Calculated properties

A (11-21)-oriented surface of UIr<sub>3</sub>B<sub>2</sub> [No. 191] was studied in r²SCAN, where its work function equals 4.40 eV. Within r²SCAN, a (301)-oriented surface of La<sub>2</sub>GdSi<sub>2</sub> [No. 127] is found to have a work function of 2.95 eV. A (101)-oriented surface of marcasite-type NiSe<sub>2</sub> [No. 58] (spin-unpolarized) was studied in PBEsol, where its work function equals 4.95 eV. The (12-32) surface of Tb2RhAl3 [R-3m] was studied in r²SCAN, where its work function equals 3.54 eV. Within r²SCAN, a (001)-oriented surface of Hf<sub>3</sub>ZrO [No. 2] is found to have a work function of 4.28 eV. Within PBEsol, the (10-10) surface of NbVInC [P-3m1] is found to have a work function of 4.16 eV. Within r²SCAN, a (101)-oriented surface of Li<sub>3</sub>ZnAl<sub>2</sub> [No. 141] is found to have a work function of 3.49 eV. Within r²SCAN, the B2 Fe2 Ho1 (001) surface [I4/mmm, No. 139] is found to have a work function of 2.38 eV.